DFT results

black dioptase (CuSiO3) (space group R-3) / DFT-r2SCAN / first-order pressure coefficient of the electronic gap 1.1 meV/GPa / calculated ∂E_g/∂(ln V) -0.10 eV / calculated direct-gap volume deformation potential a_V -0.10 eV / relative change in magnetic moment per unit volumetric strain, (dM/M)/(dV/V) -0.01 / bulk modulus −V(∂P/∂V) 88.5 GPa
Ni2VO7P (space group Cm, #8) / r2SCAN+U / first-order pressure coefficient of the electronic gap -14.6 meV/GPa / calculated ∂E_g/∂(ln V) 1.96 eV / calculated direct-gap volume deformation potential a_V 1.89 eV / relative change in magnetic moment per unit volumetric strain, (dM/M)/(dV/V) 0.05 / bulk modulus −V(∂P/∂V) 134 GPa